Crystal; System; Theory; Remark; Result
HfO2:Zr in the polar orthorhombic phase at 50% cation substitution, the dopants filling adjacent (010) cation planes in turn; stress-free, Hf16Zr16O64 cell; r2SCAN+rVV10; -; "average Bader charge per Zr atom 2.69 e; average Bader charge per Hf atom 2.73 e; average Bader charge per O atom -1.36 e"
gas-phase ion-pair dissociation e⁻ + SiF2Br → SiF2⁺ + Br⁻ + e⁻; -; CCSD(T)//ωB97X-D3(BJ); not checked against measurements; thermodynamic threshold (T = 0 K) 9.36 eV
gaseous Cu(OH)(dmap); name: (1-dimethylamino-2-propoxo)(hydroxo)copper; ωB97M-V//ωB97X-D3(BJ); "not checked against measurements; the double hybrid and the other functionals disagree"; "EA_vert 0.93 eV; electron affinity (adiabatic, anion rearranged) 1.78 eV; vertical detachment energy of the rearranged anion 3.14 eV"
the gas-phase protolysis IrCl3 + HI → IrCl2I + HCl; -; ωB97X-D3(BJ); -; "molar reaction entropy ΔrS at T = 298 K and p = 1 bar -3.9 J/(mol K); zero-point energy correction to the reaction enthalpy 2.3 kJ mol⁻¹"